Calculated properties

monoclinic Ba2As2Se5 (Cc)
functional: r2SCAN+rVV10
average Bader charge of Ba: 1.49 e
average Bader charge of As: 0.52 e
average Bader charge of Se: -0.80 e